Calculated properties

formula	symmetry	system	theory	remark	result
NbNiAs2	Pnma	r²SCAN meta-GGA geometry, axes labelled c, a, b from longest to shortest	r2SCAN + SOC + Boltzmann transport with a constant relaxation time	the same calculation in r2SCAN missed its lab check on Hall coefficients for a constant mean free path	ordinary Hall coefficient R0 at 295 K in a weak field parallel to a (negative for electron-like carriers) 8.99 ×10⁻¹⁰ m³/C; ordinary low-field Hall coefficient RH for B ∥ b at 295 K (negative for electrons) 2.59 ×10⁻¹⁰ m³/C; ordinary Hall coefficient R0 in the low-field limit (T = 295 K, H ∥ c, negative for electrons) -0.343 ×10⁻¹⁰ m³/C; ordinary ⟨RH⟩ (295 K, B → 0, orientation average) 3.75 ×10⁻¹⁰ m³/C
MgZr2	R-3m	r2SCAN structure	r2SCAN + Boltzmann transport with a constant mean free path	this method missed its lab check; the mean Hall coefficient's sign depends on the scattering that is assumed; so anisotropic that a polycrystal's value can lie far from the mean	ordinary Hall coefficient R0 at 295 K in a weak field parallel to a (negative for electron-like carriers) -3.06 ×10⁻¹⁰ m³/C; ordinary Hall coefficient R0 in the low-field limit (T = 295 K, H ∥ c, negative for electrons) -4.46 ×10⁻¹⁰ m³/C; ordinary ⟨RH⟩ (295 K, B → 0, orientation average) -3.53 ×10⁻¹⁰ m³/C
Heusler MgNi2In	Fm-3m	r2SCAN structure	r2SCAN + SOC + Boltzmann transport with a constant relaxation time	the same calculation in r2SCAN missed its lab check on Hall coefficients for a constant mean free path; the mean Hall coefficient's sign depends on the scattering that is assumed	ordinary low-field Hall coefficient RH at 295 K (negative for electrons) 0.084 ×10⁻¹⁰ m³/C
LaNi2AsN	Cmcm	r²SCAN meta-GGA geometry, axes labelled b, c, a from longest to shortest	PBEsol + Boltzmann transport with a constant mean free path	the same calculation in r2SCAN missed its lab check; a component's sign depends on the scattering that is assumed	ordinary Hall coefficient R0 at 295 K in a weak field parallel to a (negative for electron-like carriers) -0.025 ×10⁻¹⁰ m³/C; ordinary low-field Hall coefficient RH for B ∥ b at 295 K (negative for electrons) -0.995 ×10⁻¹⁰ m³/C; ordinary Hall coefficient R0 in the low-field limit (T = 295 K, H ∥ c, negative for electrons) -1.62 ×10⁻¹⁰ m³/C; ordinary ⟨RH⟩ (295 K, B → 0, orientation average) -0.880 ×10⁻¹⁰ m³/C
alpha-MoSi2	-	cell and coordinates from the r²SCAN meta-GGA	LAK + Boltzmann transport with a constant mean free path	the same calculation in r2SCAN missed its lab check	ordinary Hall coefficient R0 at 295 K in a weak field parallel to a (negative for electron-like carriers) -17.9 ×10⁻¹⁰ m³/C; ordinary Hall coefficient R0 in the low-field limit (T = 295 K, H ∥ c, negative for electrons) 54.9 ×10⁻¹⁰ m³/C; ordinary ⟨RH⟩ (295 K, B → 0, orientation average) 6.33 ×10⁻¹⁰ m³/C
CsCl-type LiPd	-	cell and coordinates from the r²SCAN meta-GGA	LAK + Boltzmann transport with a constant relaxation time	the same calculation in r2SCAN missed its lab check on Hall coefficients for a constant mean free path	ordinary low-field Hall coefficient RH at 295 K (negative for electrons) -1.49 ×10⁻¹⁰ m³/C
ZrPdSb	Pnma	r2SCAN structure, axes b < a < c	r2SCAN + SOC + Boltzmann transport with a constant mean free path	the same calculation in r2SCAN missed its lab check	ordinary Hall coefficient R0 at 295 K in a weak field parallel to a (negative for electron-like carriers) 11.7 ×10⁻¹⁰ m³/C; ordinary low-field Hall coefficient RH for B ∥ b at 295 K (negative for electrons) 5.25 ×10⁻¹⁰ m³/C; ordinary Hall coefficient R0 in the low-field limit (T = 295 K, H ∥ c, negative for electrons) 6.07 ×10⁻¹⁰ m³/C; ordinary ⟨RH⟩ (295 K, B → 0, orientation average) 7.67 ×10⁻¹⁰ m³/C
Ti4P3	I-43d	cell and coordinates from the r²SCAN meta-GGA	LAK + Boltzmann transport with a constant relaxation time	the same calculation in r2SCAN missed its lab check on Hall coefficients for a constant mean free path	ordinary low-field Hall coefficient RH at 295 K (negative for electrons) -2.05 ×10⁻¹⁰ m³/C
PdSn3	Cmce	r²SCAN geometry, b < c < a setting	PBEsol + Boltzmann transport with a constant relaxation time	the same calculation in r2SCAN missed its lab check on Hall coefficients for a constant mean free path	ordinary Hall coefficient R0 at 295 K in a weak field parallel to a (negative for electron-like carriers) -5.52 ×10⁻¹⁰ m³/C; ordinary low-field Hall coefficient RH for B ∥ b at 295 K (negative for electrons) 0.849 ×10⁻¹⁰ m³/C; ordinary Hall coefficient R0 in the low-field limit (T = 295 K, H ∥ c, negative for electrons) -1.52 ×10⁻¹⁰ m³/C; ordinary ⟨RH⟩ (295 K, B → 0, orientation average) -2.06 ×10⁻¹⁰ m³/C
CaPdAl	Pbcm	r2SCAN structure, axes c < a < b	HSE06 + Boltzmann transport with a constant relaxation time	the same calculation in r2SCAN missed its lab check on Hall coefficients for a constant mean free path; so anisotropic that a polycrystal's value can lie far from the mean	ordinary Hall coefficient R0 at 295 K in a weak field parallel to a (negative for electron-like carriers) 0.083 ×10⁻¹⁰ m³/C; ordinary low-field Hall coefficient RH for B ∥ b at 295 K (negative for electrons) -6.89 ×10⁻¹⁰ m³/C; ordinary Hall coefficient R0 in the low-field limit (T = 295 K, H ∥ c, negative for electrons) -8.25 ×10⁻¹⁰ m³/C; ordinary ⟨RH⟩ (295 K, B → 0, orientation average) -5.02 ×10⁻¹⁰ m³/C
Lu5Pb3	P63/mcm	cell and coordinates from the r²SCAN meta-GGA	r2SCAN + Boltzmann transport with a constant mean free path	this method missed its lab check	ordinary Hall coefficient R0 at 295 K in a weak field parallel to a (negative for electron-like carriers) -9.02 ×10⁻¹⁰ m³/C; ordinary Hall coefficient R0 in the low-field limit (T = 295 K, H ∥ c, negative for electrons) 0.880 ×10⁻¹⁰ m³/C; ordinary ⟨RH⟩ (295 K, B → 0, orientation average) -5.72 ×10⁻¹⁰ m³/C
Zr5Ni4Al	P4/m	r2SCAN structure	r2SCAN + SOC + Boltzmann transport with a constant relaxation time	the same calculation in r2SCAN missed its lab check on Hall coefficients for a constant mean free path	ordinary Hall coefficient R0 at 295 K in a weak field parallel to a (negative for electron-like carriers) 2.91 ×10⁻¹⁰ m³/C; ordinary Hall coefficient R0 in the low-field limit (T = 295 K, H ∥ c, negative for electrons) 3.94 ×10⁻¹⁰ m³/C; ordinary ⟨RH⟩ (295 K, B → 0, orientation average) 3.25 ×10⁻¹⁰ m³/C
LuTe3	Cmcm	r²SCAN meta-GGA geometry, axes labelled b, c, a from longest to shortest	PBEsol + Boltzmann transport with a constant mean free path	the same calculation in r2SCAN missed its lab check; without dispersion, so weakly bound layers or chains may lie too far apart; so anisotropic that a polycrystal's value can lie far from the mean; numerically unsure, as it hardly conducts in one direction	ordinary Hall coefficient R0 at 295 K in a weak field parallel to a (negative for electron-like carriers) 1.63 ×10⁻¹⁰ m³/C; ordinary low-field Hall coefficient RH for B ∥ b at 295 K (negative for electrons) 0.382 ×10⁻¹⁰ m³/C; ordinary Hall coefficient R0 in the low-field limit (T = 295 K, H ∥ c, negative for electrons) -10.4 ×10⁻¹⁰ m³/C; ordinary ⟨RH⟩ (295 K, B → 0, orientation average) -2.78 ×10⁻¹⁰ m³/C
CrP2	C2/m	r²SCAN geometry, b < c < a setting	r2SCAN + Boltzmann transport with a constant relaxation time	this method missed its lab check on Hall coefficients for a constant mean free path; a component's sign depends on the scattering that is assumed; so anisotropic that a polycrystal's value can lie far from the mean	ordinary ⟨RH⟩ (295 K, B → 0, orientation average) -6.29 ×10⁻¹⁰ m³/C
Ba5Ga5Sn	P-6m2	cell and coordinates from the r²SCAN meta-GGA	r2SCAN + Boltzmann transport with a constant relaxation time	this method missed its lab check on Hall coefficients for a constant mean free path; may not be converged	ordinary Hall coefficient R0 at 295 K in a weak field parallel to a (negative for electron-like carriers) 8.71 ×10⁻¹⁰ m³/C; ordinary Hall coefficient R0 in the low-field limit (T = 295 K, H ∥ c, negative for electrons) -10.1 ×10⁻¹⁰ m³/C; ordinary ⟨RH⟩ (295 K, B → 0, orientation average) 2.43 ×10⁻¹⁰ m³/C
ZrCo2Si2	I4/mmm	cell and coordinates from the r²SCAN meta-GGA	HSE06 + Boltzmann transport with a constant mean free path	the same calculation in r2SCAN missed its lab check	ordinary Hall coefficient R0 at 295 K in a weak field parallel to a (negative for electron-like carriers) 0.289 ×10⁻¹⁰ m³/C; ordinary Hall coefficient R0 in the low-field limit (T = 295 K, H ∥ c, negative for electrons) 0.111 ×10⁻¹⁰ m³/C; ordinary ⟨RH⟩ (295 K, B → 0, orientation average) 0.230 ×10⁻¹⁰ m³/C
Au2InGa2	P63/mmc	cell and coordinates from the r²SCAN meta-GGA	r2SCAN + Boltzmann transport with a constant mean free path	this method missed its lab check; the bands' parts of the mean Hall coefficient nearly cancel, so unequal scattering could change even its sign	ordinary Hall coefficient R0 at 295 K in a weak field parallel to a (negative for electron-like carriers) 0.549 ×10⁻¹⁰ m³/C; ordinary Hall coefficient R0 in the low-field limit (T = 295 K, H ∥ c, negative for electrons) 0.526 ×10⁻¹⁰ m³/C; ordinary ⟨RH⟩ (295 K, B → 0, orientation average) 0.541 ×10⁻¹⁰ m³/C
Zr5Ge3	P63/mcm	cell and coordinates from the r²SCAN meta-GGA	PBEsol + Boltzmann transport with a constant mean free path	the same calculation in r2SCAN missed its lab check	ordinary Hall coefficient R0 at 295 K in a weak field parallel to a (negative for electron-like carriers) -1.73 ×10⁻¹⁰ m³/C; ordinary Hall coefficient R0 in the low-field limit (T = 295 K, H ∥ c, negative for electrons) 7.94 ×10⁻¹⁰ m³/C; ordinary ⟨RH⟩ (295 K, B → 0, orientation average) 1.49 ×10⁻¹⁰ m³/C
ZrGe2	Cmcm	r2SCAN structure, axes c < a < b	HSE06 + Boltzmann transport with a constant relaxation time	the same calculation in r2SCAN missed its lab check on Hall coefficients for a constant mean free path; so anisotropic that a polycrystal's value can lie far from the mean	ordinary Hall coefficient R0 at 295 K in a weak field parallel to a (negative for electron-like carriers) -29.2 ×10⁻¹⁰ m³/C; ordinary low-field Hall coefficient RH for B ∥ b at 295 K (negative for electrons) -2.84 ×10⁻¹⁰ m³/C; ordinary Hall coefficient R0 in the low-field limit (T = 295 K, H ∥ c, negative for electrons) -33.7 ×10⁻¹⁰ m³/C; ordinary ⟨RH⟩ (295 K, B → 0, orientation average) -21.9 ×10⁻¹⁰ m³/C
Y3AlC3	Pmma	r²SCAN meta-GGA geometry, axes labelled c, a, b from longest to shortest	PBEsol + Boltzmann transport with a constant mean free path	the same calculation in r2SCAN missed its lab check; without dispersion, so weakly bound layers or chains may lie too far apart; the mean Hall coefficient's sign depends on the scattering that is assumed; so anisotropic that a polycrystal's value can lie far from the mean	ordinary Hall coefficient R0 at 295 K in a weak field parallel to a (negative for electron-like carriers) 4.98 ×10⁻¹⁰ m³/C; ordinary low-field Hall coefficient RH for B ∥ b at 295 K (negative for electrons) -4.38 ×10⁻¹⁰ m³/C; ordinary Hall coefficient R0 in the low-field limit (T = 295 K, H ∥ c, negative for electrons) 2.12 ×10⁻¹⁰ m³/C; ordinary ⟨RH⟩ (295 K, B → 0, orientation average) 0.909 ×10⁻¹⁰ m³/C
LiPtIn2	Fm-3m	-	RPBE + Boltzmann transport with electron-phonon scattering	the same calculation in r2SCAN missed its lab check on Hall coefficients for a constant mean free path	ordinary low-field Hall coefficient RH at 295 K (negative for electrons) 2.01 ×10⁻¹⁰ m³/C; lattice-scattering-limited Hall mobility at 295 K 21 cm²/(V s)
LuNi2Ge2	I4/mmm	cell and coordinates from the r²SCAN meta-GGA	HSE06 + Boltzmann transport with a constant mean free path	the same calculation in r2SCAN missed its lab check; the mean Hall coefficient's sign depends on the scattering that is assumed	ordinary Hall coefficient R0 at 295 K in a weak field parallel to a (negative for electron-like carriers) 0.452 ×10⁻¹⁰ m³/C; ordinary Hall coefficient R0 in the low-field limit (T = 295 K, H ∥ c, negative for electrons) -0.780 ×10⁻¹⁰ m³/C; ordinary ⟨RH⟩ (295 K, B → 0, orientation average) 0.042 ×10⁻¹⁰ m³/C
NaPt3O4	Pm-3n	cell and coordinates from the r²SCAN meta-GGA	r2SCAN + Boltzmann transport with a constant mean free path	this method missed its lab check; the bands' parts of the mean Hall coefficient nearly cancel, so unequal scattering could change even its sign	ordinary low-field Hall coefficient RH at 295 K (negative for electrons) 0.119 ×10⁻¹⁰ m³/C
MoSi2-type Ti2Zn	I4/mmm	cell and coordinates from the r²SCAN meta-GGA	r2SCAN + Boltzmann transport with a constant mean free path	this method missed its lab check	ordinary Hall coefficient R0 at 295 K in a weak field parallel to a (negative for electron-like carriers) -0.813 ×10⁻¹⁰ m³/C; ordinary Hall coefficient R0 in the low-field limit (T = 295 K, H ∥ c, negative for electrons) -1.01 ×10⁻¹⁰ m³/C; ordinary ⟨RH⟩ (295 K, B → 0, orientation average) -0.879 ×10⁻¹⁰ m³/C
Pt2CuIn	P4/mmm	r2SCAN structure	r2SCAN + Boltzmann transport with a constant relaxation time	this method missed its lab check on Hall coefficients for a constant mean free path	ordinary Hall coefficient R0 at 295 K in a weak field parallel to a (negative for electron-like carriers) 2.33 ×10⁻¹⁰ m³/C; ordinary Hall coefficient R0 in the low-field limit (T = 295 K, H ∥ c, negative for electrons) 7.17 ×10⁻¹⁰ m³/C; ordinary ⟨RH⟩ (295 K, B → 0, orientation average) 3.94 ×10⁻¹⁰ m³/C
Li2BaMg2Si2	R-3m	cell and coordinates from the r²SCAN meta-GGA	PBEsol + Boltzmann transport with a constant relaxation time	the same calculation in r2SCAN missed its lab check on Hall coefficients for a constant mean free path; it has a gap, or nearly one, in some functional, so may be no metal	ordinary Hall coefficient R0 at 295 K in a weak field parallel to a (negative for electron-like carriers) -31.6 ×10⁻¹⁰ m³/C; ordinary Hall coefficient R0 in the low-field limit (T = 295 K, H ∥ c, negative for electrons) 22.7 ×10⁻¹⁰ m³/C; ordinary ⟨RH⟩ (295 K, B → 0, orientation average) -13.5 ×10⁻¹⁰ m³/C
CaAgBi	P63/mmc	cell and coordinates from the r²SCAN meta-GGA	LAK + Boltzmann transport with a constant mean free path	the same calculation in r2SCAN missed its lab check; without dispersion, so weakly bound layers or chains may lie too far apart; its Fermi surface is small, so slight doping could change this greatly; the mean Hall coefficient's sign depends on the scattering that is assumed; so anisotropic that a polycrystal's value can lie far from the mean	ordinary Hall coefficient R0 at 295 K in a weak field parallel to a (negative for electron-like carriers) -361 ×10⁻¹⁰ m³/C; ordinary Hall coefficient R0 in the low-field limit (T = 295 K, H ∥ c, negative for electrons) 45.6 ×10⁻¹⁰ m³/C; ordinary ⟨RH⟩ (295 K, B → 0, orientation average) -225 ×10⁻¹⁰ m³/C
Y3Os8B6	Fmmm	r2SCAN structure, axes a < b < c	r2SCAN + Boltzmann transport with a constant mean free path	this method missed its lab check	ordinary Hall coefficient R0 at 295 K in a weak field parallel to a (negative for electron-like carriers) 3.68 ×10⁻¹⁰ m³/C; ordinary low-field Hall coefficient RH for B ∥ b at 295 K (negative for electrons) 5.92 ×10⁻¹⁰ m³/C; ordinary Hall coefficient R0 in the low-field limit (T = 295 K, H ∥ c, negative for electrons) -2.42 ×10⁻¹⁰ m³/C; ordinary ⟨RH⟩ (295 K, B → 0, orientation average) 2.39 ×10⁻¹⁰ m³/C
V3GeC	Cmcm	r²SCAN meta-GGA geometry, axes labelled b, c, a from longest to shortest	PBEsol + Boltzmann transport with a constant relaxation time	the same calculation in r2SCAN missed its lab check on Hall coefficients for a constant mean free path; so anisotropic that a polycrystal's value can lie far from the mean	ordinary Hall coefficient R0 at 295 K in a weak field parallel to a (negative for electron-like carriers) -1.81 ×10⁻¹⁰ m³/C; ordinary low-field Hall coefficient RH for B ∥ b at 295 K (negative for electrons) -1.05 ×10⁻¹⁰ m³/C; ordinary Hall coefficient R0 in the low-field limit (T = 295 K, H ∥ c, negative for electrons) -8.58 ×10⁻¹⁰ m³/C; ordinary ⟨RH⟩ (295 K, B → 0, orientation average) -3.82 ×10⁻¹⁰ m³/C
LaB6	Pm-3m	r2SCAN structure	LAK + Boltzmann transport with a constant mean free path	the same calculation in r2SCAN missed its lab check	ordinary low-field Hall coefficient RH at 295 K (negative for electrons) -1.85 ×10⁻¹⁰ m³/C
BaPdSb2	Cmcm	r²SCAN meta-GGA geometry, axes labelled b, c, a from longest to shortest	HSE06 + Boltzmann transport with a constant relaxation time	the same calculation in r2SCAN missed its lab check on Hall coefficients for a constant mean free path; without dispersion, so weakly bound layers or chains may lie too far apart; so anisotropic that a polycrystal's value can lie far from the mean	ordinary Hall coefficient R0 at 295 K in a weak field parallel to a (negative for electron-like carriers) -7.02 ×10⁻¹⁰ m³/C; ordinary low-field Hall coefficient RH for B ∥ b at 295 K (negative for electrons) 2.84 ×10⁻¹⁰ m³/C; ordinary Hall coefficient R0 in the low-field limit (T = 295 K, H ∥ c, negative for electrons) 13.6 ×10⁻¹⁰ m³/C; ordinary ⟨RH⟩ (295 K, B → 0, orientation average) 3.13 ×10⁻¹⁰ m³/C
BaCu2Ga	R-3m	cell and coordinates from the r²SCAN meta-GGA	HSE06 + Boltzmann transport with a constant mean free path	the same calculation in r2SCAN missed its lab check; so anisotropic that a polycrystal's value can lie far from the mean	ordinary Hall coefficient R0 at 295 K in a weak field parallel to a (negative for electron-like carriers) 2.19 ×10⁻¹⁰ m³/C; ordinary Hall coefficient R0 in the low-field limit (T = 295 K, H ∥ c, negative for electrons) 3.84 ×10⁻¹⁰ m³/C; ordinary ⟨RH⟩ (295 K, B → 0, orientation average) 2.74 ×10⁻¹⁰ m³/C